Simulation summary

Formula & Space group & Method & Result \\
\hline
Ga2B5N6P & R3m & PET-MAD-S 1.6 (machine-learned potential) & shear modulus (Hill average) 154.5 GPa; Young's modulus (Hill average) 386.5 GPa; elastic constant C11 423.2 GPa; elastic constant C12 166.1 GPa; elastic constant C13 122.8 GPa; elastic constant C33 694.1 GPa \\
In2ScTi5Ag4 & I4/mmm & SevenNet-0 (machine-learned potential) & shear modulus (Hill average) 17.48 GPa; Young's modulus (Hill average) 49.35 GPa; highest zone-centre vibration of the computed cell 246.1 cm⁻¹; Poisson's ratio (Hill average) 0.412; longitudinal speed of sound in a polycrystal 4.094 km/s; transverse speed of sound in a polycrystal 1.587 km/s \\
NaTlIn$_2$Cl$_4$ & P2/m & PBEsol & shear modulus (Hill average) 7.38 GPa; Young's modulus (Hill average) 20.01 GPa; Poisson's ratio (Hill average) 0.355; longitudinal speed of sound in a polycrystal 2.770 km/s; transverse speed of sound in a polycrystal 1.315 km/s \\
La2NCl & R-3m & MACE-MPA-0 (machine-learned potential) & shear modulus (Hill average) 31.60 GPa; Young's modulus (Hill average) 81.19 GPa; elastic constant C11 104.3 GPa; elastic constant C12 44.42 GPa; elastic constant C13 37.95 GPa; elastic constant C33 115.8 GPa \\
Hf$_3$GeC & Cmcm & MACE-MPA-0 (machine-learned potential) & shear modulus (Hill average) 84.71 GPa; Young's modulus (Hill average) 216.9 GPa; Poisson's ratio (Hill average) 0.280; longitudinal speed of sound in a polycrystal 4.729 km/s; transverse speed of sound in a polycrystal 2.614 km/s; elastic Debye temperature 339.8 K \\
Sr$_3$BN$_3$ & P4/mmm & PBEsol & shear modulus (Hill average) 19.43 GPa; Young's modulus (Hill average) 53.52 GPa; elastic constant C11 137.7 GPa; elastic constant C12 39.13 GPa; elastic constant C13 41.18 GPa \\
AgCuTlInTe$_4$ & I$\bar{4}$ & BEEF-vdW & shear modulus (Hill average) 12.50 GPa; Young's modulus (Hill average) 33.27 GPa; elastic constant C11 43.29 GPa; elastic constant C12 27.27 GPa; elastic constant C13 27.84 GPa; elastic constant C33 41.88 GPa \\
La$_2$InSi & Amm2 & PET-OMAD-S (machine-learned potential) & shear modulus (Hill average) 22.34 GPa; Young's modulus (Hill average) 59.67 GPa; Poisson's ratio (Hill average) 0.336; longitudinal speed of sound in a polycrystal 3.820 km/s; transverse speed of sound in a polycrystal 1.900 km/s; elastic Debye temperature 208.5 K \\